| Crystal | Space group | System | Functional | Result |
|---|---|---|---|---|
| Sr2MgBiO6 | Fm-3m | - | MACE-MPA-0 (machine-learned potential) | volume 14.4 Å3/atom |
| CuNbO3 | R-3c | +2% biaxial strain in the (0001) plane | PBE | E$_{strained}$ − E$_{unstrained}$ 7.926 meV/atom |
| Cu$_2$OBr$_2$ | Pmmm | - | rev-vdW-DF2 | density 4.651 g/cc; mean NN distance 2.155 Å; a 3.103 Å; b-axis lattice constant 3.795 Å; c lattice constant 9.182 Å; ⟨d⟩ from the O site to its 4 NNs 1.976 Å |
| Cd$_2$AsH | R3m | at 2 GPa | MACE-MPA-0 (machine-learned potential) | volume 21.0 Å3/atom |